First-principles data

formula, symmetry, system, theory, number of unpaired spins in the +2 charge state (4f electrons not counted), number of unpaired spins in the +1 charge state (4f electrons not counted)
ferroelectric LiNbO₃, "R3c, no. 161", Er_{Li}, r²SCAN, 0.0, 1